Calculated properties

LiSmP4O12 (space group #15) / r2SCAN / electron effective mass: 0.55 m_e
potassium sodium aluminum oxide (KNa2AlO3) (space group #62) / r2SCAN / electron effective mass: 0.44 m_e
cesium yttrium neptunium selenide (Cs3Y3NpSe8) (space group #166) / r2SCAN+rVV10 / electron effective mass: 3.70 m_e
Gd3BiO4I4 (space group #38) / r2SCAN+rVV10 / electron effective mass: 4.10 m_e
RbKGeBr4 (space group I4mm) / r2SCAN+rVV10 / electron effective mass: 0.24 m_e
Zn3I2Cl4 (space group P-4m2) / r2SCAN+rVV10 / electron effective mass: 0.39 m_e
Cs4AuI2Cl (space group #10) / r2SCAN+rVV10 / electron effective mass: 0.70 m_e
Tl2Au2P2Se6 (space group #12) / r2SCAN+rVV10 / electron effective mass: 0.30 m_e
InS (space group P-6m2) / r2SCAN+rVV10 / electron effective mass: 0.19 m_e; vs experimental value: InS (orthorhombic, Pnnm): electron mass = 0.4 m_e
NaCuHf2Se5 (space group Cmcm) / r2SCAN / electron effective mass: 0.66 m_e
C12H16Br2N2Na2O7S2 (space group #5) / r2SCAN+rVV10 / electron effective mass: 7.90 m_e
thallium iron tin fluoride (Tl2FeSnF6) (space group #59) / r2SCAN+U / electron effective mass: 0.86 m_e
copper vanadium sulfide (CuVS2) (space group #160) / r2SCAN / electron effective mass: 2.60 m_e
barium silver fluoride (BaAgF5) (space group #15) / r2SCAN / electron effective mass: 7.50 m_e
calcium yttrium silver sulfide (CaYAgS3) (space group #63) / r2SCAN / electron effective mass: 0.88 m_e
monoclinic TbO(OH) / r2SCAN / electron effective mass: 0.47 m_e
beta-PrZnPO / r2SCAN / electron effective mass: 0.69 m_e
AcZnGeI (space group #166) / r2SCAN+rVV10 / electron effective mass: 0.21 m_e
Na4CrIr3S8 (space group R-3m) / r2SCAN / electron effective mass: 0.83 m_e
thallium cadmium fluoride (TlCd2F5) (space group #63) / r2SCAN / electron effective mass: 0.80 m_e
lithium scandium hafnium sulfide (LiScHfS4) (space group #74) / r2SCAN / electron effective mass: 0.51 m_e
YFe2CmO6 (space group #26) / r2SCAN+U / electron effective mass: 5.90 m_e
Rb2SeBr4Cl2 (space group #139) / r2SCAN+rVV10 / electron effective mass: 0.42 m_e
BaAu2GeTe2S2 (space group #5) / r2SCAN+rVV10 / electron effective mass: 0.67 m_e
sodium zirconium titanium fluoride (NaZr2TiF11) (space group #12) / r2SCAN+U / electron effective mass: 4.40 m_e
MgSeF6 (space group P21/c) / r2SCAN / electron effective mass: 1.80 m_e
C18H34MnN4O14 (space group P-1) / r2SCAN+rVV10 / electron effective mass: 7.90 m_e
rubidium potassium fluoride (RbKF3) (space group #74) / r2SCAN / electron effective mass: 5.70 m_e
Ca2ScTaO6 (space group P21/m) / r2SCAN / electron effective mass: 1.20 m_e
cesium calcium cadmium selenide (Cs2CaCd2Se4) (space group #12) / r2SCAN+rVV10 / electron effective mass: 0.26 m_e
Tl2SnCl2F4 (space group #12) / r2SCAN+rVV10 / electron effective mass: 0.77 m_e
KC2N3 (space group #14) / r2SCAN / electron effective mass: 19.00 m_e